With PBEsol, we obtain for the band of the skeletal bend at OH bonded to Ga and In (mixed with the skeletal bend at C bonded to three C and N; In-O stretch of OH bonded to Ga and In; one mode per cell) at the reacting site before the step O-SiH2(NHtBu)* + H2O → O-SiH2(OH)* + tBuNH2 (earlier: SiH2(NHtBu)2 binds at O-H and loses NHtBu as tBuNH2) on amorphous InGaZnO$_4$ surface with 6.9 OH groups per nm² (cell covering 1.2 square nanometres) (remark: not checked against measurements; one small patch, and a learned potential made the glass; less sure, as it couples to atoms that were held) an infrared intensity per cell for polarization perpendicular to the surface of 0.0 km/mol.